First-principles data

Crystal  Space group  Case  Theory  Remark  Result
hafnium zirconate  Pc  F-for-O substitution complexed with a W-for-Hf substitution, polar orthorhombic phase, Hf and Zr in alternate (001) planes, charge -1, spin 1, on the O site with 2 Hf and 1 Zr at a mean 2.11 Å, about C1 symmetry, nucleus: Zr with 7 O at 2.04 to 2.28 Å, 3.39 Å from the atom with the most spin  HSE06  -  net unpaired spin inside the atomic Voronoi polyhedron 0.009 electrons; atomic s spin population ρs (PAW sphere) 0.003 electrons; d-orbital spin population in the atom's PAW sphere 0.007 electrons
C  Fd-3m  S on C's site next to Si on C's site, charge -1, spin 1/2, about Cs symmetry, nucleus: Si with 3 C at 1.72 to 1.73 Å and 1 S at 1.93 Å, part of the defect, 2.73 Å from the atom with the most spin  PBEsol on HSE06 geometries  -  net unpaired spin inside the atomic Voronoi polyhedron 0.012 electrons
m-zirconium(IV) oxide  -  Mn-for-Zr substitution, charge -2, spin 5/2, about C1 symmetry, nucleus: Zr with 7 O at 1.97 to 2.33 Å, 3.85 Å from the atom with the most spin  DD-PBE0 on HSE06 geometries  -  net unpaired spin inside the atomic Voronoi polyhedron 0.011 electrons
monoclinic hafnium(IV) oxide  P21/c  Sc-for-Hf substitution complexed with a Zr-for-Hf substitution, charge 0, spin 1/2, about C1 symmetry, nucleus: Hf with 7 O at 2.03 to 2.21 Å, 2.14 Å from the atom with the most spin  r²SCAN on HSE06 geometries  -  net unpaired spin inside the atomic Voronoi polyhedron -0.014 electrons
4H-SiC  P63mc  P on C's site next to vanadium (V, which isn't a vacancy) on Si's site, 4H polytype, charge 0, spin 1, on the quasi-cubic site of C and the quasi-cubic site of Si, about C3v symmetry, nucleus: P with 3 Si at 2.15 to 2.16 Å and 1 V at 2.28 Å, part of the defect, 2.28 Å from the atom with the most spin  DD-PBE0 on HSE06 geometries  -  net unpaired spin inside the atomic Voronoi polyhedron 0.027 electrons
tetragonal rutile tin(IV) oxide  -  In-for-Sn substitution complexed with an interstitial H atom, charge +1, spin 1/2, about C1 symmetry, nucleus: Sn with 6 O at 2.04 to 2.09 Å, 4.78 Å from the atom with the most spin  PBEsol on HSE06 geometries  -  net unpaired spin inside the atomic Voronoi polyhedron -0.001 electrons
alpha-aluminum(III) oxide  R-3c  F-for-O substitution complexed with a La-for-Al substitution, charge 0, spin 1/2, about C1 symmetry, nucleus: Al with 5 O at 1.78 to 2.07 Å, 2.79 Å from the atom with the most spin  r²SCAN on HSE06 geometries  this charge is never the stable one  net unpaired spin inside the atomic Voronoi polyhedron 0.044 electrons
diamond cubic elemental silicon  Fd-3m  substitutional Te complexed with substitutional Zn, charge +1, spin 1/2, about Cs symmetry, nucleus: Si with 4 Si at 2.36 to 2.37 Å, 3.8 Å from the atom with the most spin, mean of 2 alike  DD-PBE0 on HSE06 geometries  probably depends on the cell's size  net unpaired spin inside the atomic Voronoi polyhedron 0.025 electrons
2H-aluminium nitride  -  Y-for-Al substitution complexed with an Al monovacancy, charge 0, spin 3/2, about Cs symmetry, nucleus: Y with 5 N at 2.15 to 2.61 Å, part of the defect, 4.28 Å from the atom with the most spin  HSE06  -  net unpaired spin inside the atomic Voronoi polyhedron 0.000 electrons; atomic s spin population ρs (PAW sphere) -0.001 electrons; atomic p spin population ρp (PAW sphere) 0.002 electrons; d-orbital spin population in the atom's PAW sphere 0.001 electrons; atomic f spin population ρf (PAW sphere) 0.005 electrons
rock-salt magnesium monoxide  -  Ti-for-Mg substitution complexed with an O monovacancy, charge -1, spin 3/2, about C4v symmetry, nucleus: Ti with 5 O at 2.23 to 2.36 Å, part of the defect and with the most spin  r²SCAN on HSE06 geometries  -  net unpaired spin inside the atomic Voronoi polyhedron 2.168 electrons
rutile titanium(IV) oxide  P42/mnm  Rh-for-Ti substitution, charge +1, spin 1, about Cs symmetry, nucleus: Ti with 6 O at 1.92 to 2.04 Å, 2.99 Å from the atom with the most spin, mean of 2 alike  PBEsol on HSE06 geometries  -  net unpaired spin inside the atomic Voronoi polyhedron -0.003 electrons
zircon-type hafnium(IV) silicate  -  La-for-Hf substitution complexed with an interstitial H atom, charge +1, spin 1/2, about C1 symmetry, nucleus: Si with 4 O at 1.60 to 1.65 Å, 1.65 Å from the atom with the most spin  HSE06  the defect's images may have set the spin's place  net unpaired spin inside the atomic Voronoi polyhedron -0.007 electrons; atomic s spin population ρs (PAW sphere) -0.003 electrons; atomic p spin population ρp (PAW sphere) -0.007 electrons; d-orbital spin population in the atom's PAW sphere 0.001 electrons
ZB gallium monoarsenide  -  Ti-for-Ga substitution, charge -1, spin 1, about Td symmetry, nucleus: Ti with 4 As at 2.54 Å, part of the defect and with the most spin  DD-PBE0 on HSE06 geometries  -  net unpaired spin inside the atomic Voronoi polyhedron 1.617 electrons
low quartz (silicon(IV) oxide)  -  Hg-for-Si substitution, charge -1, spin 1/2, about C2 symmetry, nucleus: Si with 4 O at 1.59 to 1.63 Å, 3.21 Å from the atom with the most spin, mean of 2 alike  r²SCAN on HSE06 geometries  -  net unpaired spin inside the atomic Voronoi polyhedron 0.001 electrons
3C-gallium monophosphide  -  O-for-P substitution complexed with a Ga monovacancy, charge -1, spin 1/2, about C1 symmetry, nucleus: P with 3 Ga at 2.33 to 2.37 Å, with the most spin  PBEsol on HSE06 geometries  -  net unpaired spin inside the atomic Voronoi polyhedron 0.300 electrons
diamond-cubic Ge  Fd-3m  interstitial Mn, at the measured lattice, charge +2, spin 5/2, about Td symmetry, nucleus: Mn with 10 Ge at 2.57 to 2.88 Å, part of the defect and with the most spin  HSE06  -  net unpaired spin inside the atomic Voronoi polyhedron 4.384 electrons; atomic s spin population ρs (PAW sphere) 0.032 electrons; atomic p spin population ρp (PAW sphere) 0.030 electrons; d-orbital spin population in the atom's PAW sphere 4.168 electrons
cubic Y2O3  Ia-3  Ca on Y's site next to Zr on Y's site, charge -1, spin 1/2, on the Y site with 6 O at a mean 2.28 Å and the Y site with 6 O at a mean 2.28 Å, about C1 symmetry, nucleus: Zr with 6 O at 2.14 to 2.29 Å, part of the defect and with the most spin  PBEsol on HSE06 geometries  -  net unpaired spin inside the atomic Voronoi polyhedron 0.203 electrons
sinoite (disilicon dinitride oxide)  -  Cr-for-Si substitution, charge 0, spin 1, about C1 symmetry, nucleus: Cr with 1 O at 1.73 Å and 3 N at 1.82 to 1.84 Å, part of the defect and with the most spin  PBEsol on HSE06 geometries  -  net unpaired spin inside the atomic Voronoi polyhedron 1.781 electrons